Calculated properties

Task: estimate the r2SCAN+rVV10 result for the reaction Ru(dmbd)(CO)2* + H2 → Ru(dmbd)(CO)2(H2) (which leaves the surface) on Ru(dmbd)(CO)$_2$* on a-HfO$_2$ (6.7 OH per nm²), formed via Ru(dmbd)(CO)$_3$ → Ru(dmbd)(CO)$_2$* + CO (1.19 nm² of surface per supercell) (remark: one patch of a glass that a learned potential made; the precursor's own reaction is doubtful).
Answer: minimum possible magnitude of the transition state's imaginary frequency 46 1/cm and zero-point energy correction to the transition-state energy relative to the separated reactants 0.07 eV